- (Mg, Ti)-codoped w-AlN with Mg on 8.33% and Ti on 8.33% of cation sites, zero stress, one Al40Mg4Ti4N48 SQS supercell, coherent switching path through the planar layered-hexagonal structure: DFT-r2SCAN (remark: the same calculation in r2SCAN+rVV10 missed its lab check; real films switch at far lower fields) Ec,int from the path's maximum slope, forward direction 22.8 MV/cm, intrinsic Ec from the steepest slope of the path (backward) 21.6 MV/cm
- polar orthorhombic (Pca21) Hf0.5Zr0.5O2 with Al on 6.25% of the cation sites, Si on 3.12% of the cation sites and compensating vacancies on 1.56% of the O sites, stress-free, one quasi-random Zr15Hf14Al2SiO63 cell, uniform polarization reversal with the polar and spacer layers swapping roles: r²SCAN+rVV10 (remark: this method missed its lab check; the polar phase is strongly distorted; real films switch at far lower fields) Ec,int from the path's maximum slope, forward direction 7.4 MV/cm, intrinsic Ec from the steepest slope of the path (backward) 4.1 MV/cm
- Hf0.5Zr0.5O2:Co (Pca2₁, 3.12% cation-site substitution, 1.56% of O sites vacant for charge balance), 0 GPa, one Zr16Hf15CoO63 quasirandom supercell, spatially uniform +P to −P switching, cross-plane oxygen motion through Pbcm: r²SCAN+rVV10 (remark: this method missed its lab check; real films switch at far lower fields) Ec,int from the path's maximum slope, forward direction 15.3 MV/cm, intrinsic Ec from the steepest slope of the path (backward) 15.4 MV/cm
- (Ca, Ti)-codoped w-AlN with Ca on 4.17% and Ti on 4.17% of cation sites, zero stress, one Al44Ca2Ti2N48 SQS supercell, coherent switching path through the planar layered-hexagonal structure: DFT-r2SCAN (remark: the same calculation in r2SCAN+rVV10 missed its lab check; real films switch at far lower fields) Ec,int from the path's maximum slope, forward direction 28.6 MV/cm, intrinsic Ec from the steepest slope of the path (backward) 28.6 MV/cm